DFT results

Compound  Symmetry  Functional  Formation energy ΔEcp relative to the most competing phases [meV atom⁻¹]
indium trihydroxide (In(OH)3)  Cc  r2SCAN+rVV10  20